{"compound": "InGa7Te3Se5", "space_group": "P3m1", "system": "S on the Se site (SSe) (site 3 of 5), 1 in 15", "method": "r2SCAN+D3(BJ)", "calculated widest gap near the Fermi level [eV]": 0.758, "calculated gap between filled and empty levels [eV]": 0.758}
{"compound": "TiNb3C2N2(100)", "space_group": "I4/mmm", "system": "10.9 Å film", "method": "PET-OMat-S (machine-learned potential)", "surface energy [J/m2]": 1.01}
{"compound": "C40 CrSi2", "system": "Er on the Cr site (ErCr), 1 in 9", "method": "r2SCAN meta-GGA", "remark": "doubtful", "net spin moment of the cell [μB]": 4.143, "largest spin moment on one atom [μB]": 3.043}
{"compound": "ZrW2O8", "system": "As on the O site (AsO) (1-fold site) in a sheet, 1 in 24", "method": "optPBE-vdW", "remark": "doubtful", "calculated widest gap near the Fermi level [eV]": 1.050}
{"compound": "MnIr5Sn6", "space_group": "P321", "system": "far pair", "method": "DFT-LDA", "density of states within about 0.4 eV of the Fermi level [states/eV per atom]": 0.557, "spin polarisation near the Fermi level [%]": -18.58, "net spin moment of the cell [μB]": 6.285, "largest spin moment on one atom [μB]": 3.087}
{"compound": "LiAgAl2Se4", "space_group": "I-42m", "system": "Hg on the Ag site (HgAg), 1 in 5", "method": "DFT (PBEsol)", "substitution energy [eV]": 1.20}
{"compound": "LiRuO3", "space_group": "C2/m", "system": "N on the O site (NO) (site 2 of 2), 5.56% N", "method": "DFT (PBEsol)", "lattice constant a [Å]": 4.959, "lattice constant b [Å]": 8.649, "lattice constant c [Å]": 4.954, "change in volume per atom [%]": 1.841}
{"compound": "HoCsSe2", "space_group": "R-3m", "method": "HSE06 hybrid DFT", "calculated band gap [eV]": 2.52}
{"compound": "FrRb2Br3(10-10)", "space_group": "P-3m1", "system": "12.8 Å film", "method": "DFT (PBEsol)", "ionization energy [eV]": 4.85}
{"compound": "Zr4RuRh(110)", "space_group": "P4/mmm", "system": "9.3 Å film", "method": "HSE06 hybrid DFT", "remark": "doubtful: it includes the strain energy of another functional's geometry", "surface energy [J/m2]": 1.80}
{"compound": "La4Pt3Zn", "space_group": "Pmm2", "system": "Cd substituting for Zn, 1 in 4", "method": "r2SCAN meta-GGA", "density of states within about 0.4 eV of the Fermi level [states/eV per atom]": 0.772}
{"compound": "half-Heusler MgPdSb(110)", "system": "15.5 Å film", "method": "DFT-LDA", "remark": "doubtful", "density of states within about 0.2 eV of the Fermi level [states/eV per atom]": 0.434}
{"compound": "Hf5Ga2C3", "space_group": "C2/m", "system": "B substituting for C (site 2 of 2), 1 in 9", "method": "r2SCAN meta-GGA", "density of states within about 0.4 eV of the Fermi level [states/eV per atom]": 0.262}
{"compound": "SnGaF5", "space_group": "C2/c", "system": "Bi on the Sn site (BiSn), 1 in 4", "method": "AM05", "net spin moment of the cell [μB]": 1, "largest spin moment on one atom [μB]": 0.501}
{"compound": "CdZn2HgSe3Te", "space_group": "Cm", "method": "Stillinger-Weber (force field)", "transverse speed of sound in a polycrystal [km/s]": 2.057, "elastic Debye temperature [K]": 229.1}
{"compound": "TaNbMo2Co10Al2", "space_group": "Imm2", "method": "r2SCAN meta-GGA", "mean distance from Nb to its 12 nearest neighbours [Å]": 2.587}